{"formula": "Rh₂WO₆", "sg": "No. 162", "case": "temperature: 300", "xc": "DFT-r2SCAN", "lattice thermal conductivity in its best direction at 300 K by the Boltzmann equation in r2SCAN [W/(m K)]": 32.56, "mean lattice thermal conductivity with one isotope of each element at 300 K by the Boltzmann equation in r2SCAN [W/(m K)]": 31.18, "share of the heat-carrying phonons' scattering that is by four-phonon collisions at 300 K by the Boltzmann equation in r2SCAN [%]": 2.0, "free path beyond which half of the heat is carried at 300 K by the Boltzmann equation in r2SCAN [nm]": 87.4, "lattice thermal conductivity along a at 300 K by the Boltzmann equation in r2SCAN [W/(m K)]": 32.56, "lattice thermal conductivity along b at 300 K by the Boltzmann equation in r2SCAN [W/(m K)]": 32.56}
{"formula": "scheelite-type YAsO₄", "sg": "No. 88", "xc": "DFT-r2SCAN", "lattice thermal conductivity in its best direction at 300 K by the Boltzmann equation in r2SCAN [W/(m K)]": 12.92, "ratio of the lattice thermal conductivity to the linear expansion at 300 K in r2SCAN [MW/m]": 1.70}
{"formula": "HoScS₃", "sg": "No. 62", "xc": "DFT-r2SCAN", "lattice thermal conductivity in its best direction at 300 K by the Boltzmann equation in r2SCAN [W/(m K)]": 2.27}
{"formula": "ZnAl₂GeSb₄", "sg": "No. 82", "case": "temperature: 300", "xc": "r2SCAN+rVV10", "lattice thermal conductivity in its best direction at 300 K by the Boltzmann equation in r2SCAN [W/(m K)]": 28.55, "mean lattice thermal conductivity with one isotope of each element at 300 K by the Boltzmann equation in r2SCAN [W/(m K)]": 28.14, "share of the heat-carrying phonons' scattering that is by four-phonon collisions at 300 K by the Boltzmann equation in r2SCAN [%]": 15.8, "free path beyond which half of the heat is carried at 300 K by the Boltzmann equation in r2SCAN [nm]": 743.6, "lattice thermal conductivity along a at 300 K by the Boltzmann equation in r2SCAN [W/(m K)]": 28.55, "lattice thermal conductivity along b at 300 K by the Boltzmann equation in r2SCAN [W/(m K)]": 28.55}
{"formula": "LuWB₄", "sg": "No. 55", "case": "temperature: 300", "xc": "DFT-r2SCAN", "lattice thermal conductivity in its best direction at 300 K by the Boltzmann equation in r2SCAN [W/(m K)]": 40.51, "mean lattice thermal conductivity with one isotope of each element at 300 K by the Boltzmann equation in r2SCAN [W/(m K)]": 34.74, "share of the heat-carrying phonons' scattering that is by four-phonon collisions at 300 K by the Boltzmann equation in r2SCAN [%]": 3.4, "free path beyond which half of the heat is carried at 300 K by the Boltzmann equation in r2SCAN [nm]": 233.0, "lattice thermal conductivity along a at 300 K by the Boltzmann equation in r2SCAN [W/(m K)]": 31.74, "lattice thermal conductivity along b at 300 K by the Boltzmann equation in r2SCAN [W/(m K)]": 27.31}
{"formula": "BaDy2O4", "sg": "Pnma", "case": "temperature: 300", "xc": "DFT-r2SCAN", "lattice thermal conductivity in its best direction at 300 K by the Boltzmann equation in r2SCAN [W/(m K)]": 9.09, "mean lattice thermal conductivity with one isotope of each element at 300 K by the Boltzmann equation in r2SCAN [W/(m K)]": 5.83, "share of the heat-carrying phonons' scattering that is by four-phonon collisions at 300 K by the Boltzmann equation in r2SCAN [%]": 5.0, "free path beyond which half of the heat is carried at 300 K by the Boltzmann equation in r2SCAN [nm]": 31.9, "lattice thermal conductivity along a at 300 K by the Boltzmann equation in r2SCAN [W/(m K)]": 4.55, "lattice thermal conductivity along b at 300 K by the Boltzmann equation in r2SCAN [W/(m K)]": 9.09}
{"formula": "Cu₂BeSiSe₄", "sg": "No. 82", "case": "temperature: 300", "xc": "DFT-r2SCAN", "lattice thermal conductivity in its best direction at 300 K by the Boltzmann equation in r2SCAN [W/(m K)]": 6.85, "mean lattice thermal conductivity with one isotope of each element at 300 K by the Boltzmann equation in r2SCAN [W/(m K)]": 6.68, "share of the heat-carrying phonons' scattering that is by four-phonon collisions at 300 K by the Boltzmann equation in r2SCAN [%]": 11.8, "free path beyond which half of the heat is carried at 300 K by the Boltzmann equation in r2SCAN [nm]": 140.2, "lattice thermal conductivity along a at 300 K by the Boltzmann equation in r2SCAN [W/(m K)]": 6.49, "lattice thermal conductivity along b at 300 K by the Boltzmann equation in r2SCAN [W/(m K)]": 6.49}
{"formula": "KGaAl₂SnP₄", "sg": "No. 186", "case": "temperature: 300", "xc": "r2SCAN+rVV10", "lattice thermal conductivity in its best direction at 300 K by the Boltzmann equation in r2SCAN [W/(m K)]": 13.29, "mean lattice thermal conductivity with one isotope of each element at 300 K by the Boltzmann equation in r2SCAN [W/(m K)]": 10.09, "share of the heat-carrying phonons' scattering that is by four-phonon collisions at 300 K by the Boltzmann equation in r2SCAN [%]": 10.6, "free path beyond which half of the heat is carried at 300 K by the Boltzmann equation in r2SCAN [nm]": 37.5, "lattice thermal conductivity along a at 300 K by the Boltzmann equation in r2SCAN [W/(m K)]": 13.29, "lattice thermal conductivity along b at 300 K by the Boltzmann equation in r2SCAN [W/(m K)]": 13.29}
{"formula": "Li4Ta3NbO12", "sg": "R3", "xc": "DFT-r2SCAN", "lattice thermal conductivity in its best direction at 300 K by the Boltzmann equation in r2SCAN [W/(m K)]": 5.20}
{"formula": "γ-In₂Se₃", "case": "temperature: 300", "experiment": "In2Se3 (β, R-3m): thermal conductivity = 4 W/(m K) (in the basal plane, 5 nm thick layer, micro-Raman with FEA)", "xc": "r2SCAN+rVV10", "lattice thermal conductivity in its best direction at 300 K by the Boltzmann equation in r2SCAN [W/(m K)]": 1.27, "mean lattice thermal conductivity with one isotope of each element at 300 K by the Boltzmann equation in r2SCAN [W/(m K)]": 1.26, "share of the heat-carrying phonons' scattering that is by four-phonon collisions at 300 K by the Boltzmann equation in r2SCAN [%]": 8.0, "free path beyond which half of the heat is carried at 300 K by the Boltzmann equation in r2SCAN [nm]": 56.6, "lattice thermal conductivity along a at 300 K by the Boltzmann equation in r2SCAN [W/(m K)]": 1.27, "lattice thermal conductivity along b at 300 K by the Boltzmann equation in r2SCAN [W/(m K)]": 1.27}
{"formula": "Rh3IrS6", "sg": "P-1", "case": "temperature: 300", "xc": "r2SCAN+rVV10", "lattice thermal conductivity in its best direction at 300 K by the Boltzmann equation in r2SCAN [W/(m K)]": 24.64, "mean lattice thermal conductivity with one isotope of each element at 300 K by the Boltzmann equation in r2SCAN [W/(m K)]": 21.34, "share of the heat-carrying phonons' scattering that is by four-phonon collisions at 300 K by the Boltzmann equation in r2SCAN [%]": 1.8, "free path beyond which half of the heat is carried at 300 K by the Boltzmann equation in r2SCAN [nm]": 132.0, "lattice thermal conductivity along a at 300 K by the Boltzmann equation in r2SCAN [W/(m K)]": 17.54, "lattice thermal conductivity along b at 300 K by the Boltzmann equation in r2SCAN [W/(m K)]": 24.55}
{"formula": "ScOF", "sg": "P21/m", "case": "temperature: 300", "xc": "DFT-r2SCAN", "lattice thermal conductivity in its best direction at 300 K by the Boltzmann equation in r2SCAN [W/(m K)]": 11.79, "mean lattice thermal conductivity with one isotope of each element at 300 K by the Boltzmann equation in r2SCAN [W/(m K)]": 11.08, "share of the heat-carrying phonons' scattering that is by four-phonon collisions at 300 K by the Boltzmann equation in r2SCAN [%]": 5.0, "free path beyond which half of the heat is carried at 300 K by the Boltzmann equation in r2SCAN [nm]": 23.6, "lattice thermal conductivity along a at 300 K by the Boltzmann equation in r2SCAN [W/(m K)]": 10.20, "lattice thermal conductivity along b at 300 K by the Boltzmann equation in r2SCAN [W/(m K)]": 11.79}